hexagonal GaN, O_N–Fe_Ga pair, charge 0, spin 2, about Cs symmetry, nucleus: Fe with 3 N at 1.98 to 2.07 Å and 1 O at 2.20 Å, part of the defect and with the most spin
functional: HSE06
remark: transition-metal guests' couplings missed their lab check; the orbital term is left out, and may be large
⁵⁷Fe principal HFCC (least of the three by magnitude): 0.32 MHz
⁵⁷Fe principal HFCC (middle of the three by magnitude): -14.7 MHz
principal ⁵⁷Fe hyperfine coupling constant of largest magnitude: -19.2 MHz
core-electron contribution to the iron-57 contact hyperfine constant: -29.6 MHz